Simulation summary

According to SCAN, ZrW3Si2 (Fmm2) has a N(E) within ~0.2 eV of E_F of 0.739 states/eV per atom.
According to LDA, Ba2NiO6Pt (Fm-3m, no. 225) has a N(E) within ~0.2 eV of E_F of 1.187 states/eV per atom, a highest spin moment of any atom of 0.000 μ_B and a near-E_F spin polarization of -58.54 %.
At the LAK level, V4AlGa (Cmmm) shows a N(E) within ~0.2 eV of E_F of 0.899 states/eV per atom.
According to PBEsol, Ga4BN2As3 (R3m) has a N(E) within ~0.2 eV of E_F of 0.155 states/eV per atom.
At the mBEEF level, GdTe2 (P4/nmm) (+2% uniaxial strain along [001]) (remark: doubtful) shows a N(E) within ~0.2 eV of E_F of 0.217 states/eV per atom.
At the PBEsol level, TiAgCuAl (F-43m) shows a N(E) within ~0.2 eV of E_F of 0.489 states/eV per atom, a ⟨v_F⟩ of 4.395 10⁵ m/s, a Hill-averaged shear modulus G_H of 40.45 GPa, a Young's modulus (Voigt–Reuss–Hill average) of 110.5 GPa, a C11 of 153.8 GPa and a C12 of 129.0 GPa.
According to vdW-DF2, Co2GaHf2Pt2Zn (P-4m2, no. 115) (at p = 1.5 GPa) has a N(E) within ~0.2 eV of E_F of 0.656 states/eV per atom, a near-E_F spin polarization of -19.94 % and a highest spin moment of any atom of 0.974 μ_B.
At the PBEsol level, Ga3Sc2 (Immm, no. 71) shows a N(E) within ~0.2 eV of E_F of 0.751 states/eV per atom.
According to r2SCAN, CoCu3In4 (P4/mmm, no. 123) has a N(E) within ~0.2 eV of E_F of 0.246 states/eV per atom, a near-E_F spin polarization of -0.19 % and a highest spin moment of any atom of 1.150 μ_B.
According to TASK, HfNbPtS6 (P3m1, no. 156) has a N(E) within ~0.2 eV of E_F of 0.244 states/eV per atom.
According to r2SCAN, Mo3Co3Cu (R3m) (at 16 GPa) has a N(E) within ~0.2 eV of E_F of 0.716 states/eV per atom, a near-E_F spin polarization of -17.56 % and a highest spin moment of any atom of 1.629 μ_B.
According to N12, AgAl2S4 (P-42m, no. 111) (under biaxial strain of +0.5% in the (001) plane) has a N(E) within ~0.2 eV of E_F of 0.643 states/eV per atom, an energy difference ΔE with respect to the unstrained lattice of 0.236 meV/atom and an average in-plane stress (tensile positive) of 0.418 GPa.